Computed values

Pd2Ge [P31m] was studied in DFT-r2SCAN, where its electronic density of states near the Fermi level (within about 0.4 eV) equals 0.224 states/eV per atom.

Within HSE12s, a neutral Al-on-Zn antisite in Y3Zn2Al7 [R-3m] (48-atom cell) (remark: doubtful) is found to have an electronic density of states near the Fermi level (within about 0.4 eV) of 0.297 states/eV per atom.

Within DFT (LDA), a neutral antimony vacancy (VSb) (next to 2 Ba, 3 Ga and 1 Sn) in BaGaSnSb₃ (barium gallium tin antimonide) [P2₁/m] (periodic cell with 24 atoms) is found to have an electronic density of states near the Fermi level (within about 0.4 eV) of 0.365 states/eV per atom.

Within DFT-r2SCAN, substitutional cobalt on the iron site (CoFe) in CrFe₂AlC (chromium iron aluminum carbide) [P4/mmm] (sublattice concentration 1/12) is found to have an electronic density of states near the Fermi level (within about 0.4 eV) of 0.668 states/eV per atom, a spin polarisation of the electronic states near the Fermi level of -44.95 %, a M_tot per cell of 31.25 Bohr magnetons and a largest local magnetic moment (spin contribution) of 2.112 Bohr magnetons.

Within DFT-HSE06, substitutional fluorine on the nitrogen site (FN) (next to 2 Hf, 3 Nb and 1 Zr) in HfZrNb₂N₄ (hafnium zirconium niobium nitride) [C2/m] (12.5% F-doped) (remark: doubtful: this method may have relaxed the cell to another structure than the given one) is found to have an electronic density of states near the Fermi level (within about 0.4 eV) of 0.160 states/eV per atom.

Al substituting for As in MgRuAs [Pnma] (1 in 8) was studied in DFT-PBEsol, where its electronic density of states near the Fermi level (within about 0.4 eV) equals 0.438 states/eV per atom.

Neutral antisite copper on the magnesium sublattice (CuMg) (site 1 of 3) in Mg₆CuGaO₈ (magnesium copper gallium oxide) [P4/mmm] (periodic cell with 32 atoms) was studied in DFT (LDA), where its electronic density of states near the Fermi level (within about 0.4 eV) equals 0.185 states/eV per atom.

Within r2SCAN+SOC, substitutional zinc on the gallium site (ZnGa) (site 2 of 3) in HfRh₄Ga₃ intermetallic [P4/mmm] (sublattice concentration 1/12) is found to have an electronic density of states near the Fermi level (within about 0.4 eV) of 0.326 states/eV per atom.

Substitutional tin on the aluminum site (SnAl) (next to 6 Al and 6 Cu) in NiCu₂Al₂ intermetallic [R3m] (sublattice concentration 1/14) was studied in DFT-PBEsol, where its electronic density of states near the Fermi level (within about 0.4 eV) equals 0.490 states/eV per atom.

Within DFT (LDA), YNi₅B₂ (yttrium nickel boride) [Immm] is found to have an electronic density of states near the Fermi level (within about 0.4 eV) of 0.529 states/eV per atom.

TiCuAgF₈ (titanium copper silver fluoride) [P3m1] was studied in DFT-PBEsol, where its electronic density of states near the Fermi level (within about 0.4 eV) equals 0.583 states/eV per atom, its spin polarisation of the electronic states near the Fermi level equals -15.14 % and its largest local magnetic moment (spin contribution) equals 0.189 Bohr magnetons.

Neutral antisite tin on the antimony sublattice (SnSb) in Au₅Sn₂Sb₂ (gold tin antimonide) [C2/m] (periodic cell with 27 atoms) was studied in DFT-PBEsol, where its electronic density of states near the Fermi level (within about 0.4 eV) equals 0.369 states/eV per atom.

Within DFT (LDA), Ge substituting for Si in Ti2Si [I4/mcm] (1 in 8) is found to have an electronic density of states near the Fermi level (within about 0.4 eV) of 0.701 states/eV per atom.

Substitutional antimony on the chromium site (Sb(Cr)) in V₂CrMn intermetallic [P4/mmm] (sublattice concentration 1/8) was studied in DFT-HSE06, where its electronic density of states near the Fermi level (within about 0.4 eV) equals 0.439 states/eV per atom.

A neutral Y vacancy in MgYAu2 [P4/mmm] (32-atom cell) was studied in DFT-r2SCAN, where its electronic density of states near the Fermi level (within about 0.4 eV) equals 0.457 states/eV per atom.

Rb substituting for K (site 1 of 2) in K3Ta2PbO9 [P-3m1] (1 in 6) was studied in DFT-HSE06, where its electronic density of states near the Fermi level (within about 0.4 eV) equals 0.394 states/eV per atom.